Calculated properties

* cubic TiPdZnAl (F-43m): PET-OMAD-S (machine-learned potential) bulk modulus 136 GPa